DFT results

a PtSe2/CuGaP2Se6 heterostructure (monolayer on polar monolayer) (PtSe2 on the polar layer's Cu-bearing face, √3×√3 on 1×1 cells twisted by 30°, polar layer strained to fit with its dipole pointing at the interface) was studied in HSE06 on r2SCAN+rVV10 geometries (remark: not checked against measurements), where its E_v(PtSe2) − E_v(polar layer) equals 0.116 eV, its E_VBM(PtSe2) − E_vac(below the polar layer) equals -6.379 eV, its ΔE_C (PtSe2 − polar layer) equals 0.085 eV and its conduction-band minimum (CBM) energy of PtSe2, with the vacuum level below the polar layer set to zero equals -4.464 eV.